Calculated properties

| crystal | system | functional | remark | result |
|---|---|---|---|---|
| Mg interstitial in a-Ni60Nb40 | inserted into the largest voids, then relaxed, average over sites | DFT (r2SCAN) | this method missed its lab check; a learned potential made the glass; other atoms move most in some hops; single hops understate the barrier to diffusion | lowest barrier for a single hop 1.59 eV |
| an extra Be atom in amorphous Ti35Al15N50 | relaxed from the largest voids, mean over sites | RPBE on r²SCAN geometries | the same calculation in r2SCAN missed its lab check; a learned potential made the glass; the glass settled further at some sites; other atoms move most in some hops; single hops understate the barrier to diffusion | lowest barrier for a single hop 0.78 eV; solution energy at the saddle point of the lowest-barrier hop, relative to bulk Be 0.86 eV |
| Y interstitial in a-W2C | inserted into the largest voids, then relaxed, average over sites | DFT (r2SCAN) | this method missed its lab check; a learned potential made the glass; other atoms move most in some hops; single hops understate the barrier to diffusion | lowest barrier for a single hop 3.14 eV; solution energy at the saddle point of the lowest-barrier hop, relative to bulk Y 3.43 eV |
| Nb interstitial in a-W36Si14N50 | inserted into the largest voids, then relaxed, average over sites | RPBE on r²SCAN geometries | the same calculation in r2SCAN missed its lab check; a learned potential made the glass; the electronic state varies in some hops; other atoms move most in some hops; single hops understate the barrier to diffusion | lowest barrier for a single hop 1.45 eV; solution energy at the saddle point of the lowest-barrier hop, relative to bulk Nb 0.82 eV |
| Ga interstitial in a-Ru50Zr50 | inserted into the largest voids, then relaxed, average over sites | DFT (r2SCAN) | this method missed its lab check; a learned potential made the glass; single hops understate the barrier to diffusion | lowest barrier for a single hop 1.12 eV |